* InGaZnO4 in the amorphous state, Ga atom (bonded to 5 O; 2.80 Å from the defect) at an O vacancy (charge +2; the missing O was bonded to 2 In, 1 Ga and 1 Zn; nearest metals In at 2.3 Å, Zn at 2.4 Å, In at 2.5 Å, Ga at 2.8 Å and Zn at 3.3 Å): r2SCAN (remark: such values missed their lab check; a learned potential made the glass) quadrupole coupling C_Q of ⁷¹Ga 21.5 MHz, field-gradient asymmetry η 0.23
* a-Ga-Zn-O (cation ratio Ga:Zn = 1:1), Ga atom (bonded to 4 O; 2.27 Å from the defect) at interstitial H (charge -1; as a hydroxyl; nearest metals Zn at 2.3 Å, Ga at 2.3 Å, Ga at 2.5 Å, Ga at 3.2 Å and Zn at 3.3 Å): HSE06 on r2SCAN geometries (remark: such values missed their lab check; a learned potential made the glass; it may ionize in a larger cell; metals trap two of the electrons, and in HSE06 such forms are almost never as stable as charge +1; includes a lasting rearrangement of the glass) quadrupole coupling C_Q of ⁷¹Ga 13.8 MHz
* amorphous In-Ga-Zn oxide (In:Ga:Zn = 1:2:1), Ga atom (bonded to 4 O; 3.84 Å from the defect) at interstitial H (charge -1; as H on metal; nearest metals Zn at 1.6 Å, In at 1.9 Å, Ga at 2.8 Å, In at 2.9 Å and In at 2.9 Å): r2SCAN (remark: such values missed their lab check; a learned potential made the glass; usually not the lowest form at this charge) quadrupole coupling C_Q of ⁷¹Ga 18.3 MHz, field-gradient asymmetry η 0.48
* amorphous phase of In-Ga-Zn-O with 1:3:6 cation stoichiometry, Ga atom (bonded to 5 O; 3.73 Å from the defect) at an O vacancy holding one H (charge -1; as H on metal; the missing O was bonded to 2 Ga and 2 Zn; nearest metals Ga at 1.3 Å, Zn at 1.8 Å, Zn at 2.0 Å, Zn at 3.1 Å and Ga at 3.6 Å): r2SCAN (remark: such values missed their lab check; a learned potential made the glass; metals trap two of the electrons, and in HSE06 such forms are almost never as stable as charge +1; includes a lasting rearrangement of the glass) quadrupole coupling C_Q of ⁷¹Ga 8.3 MHz, field-gradient asymmetry η 0.61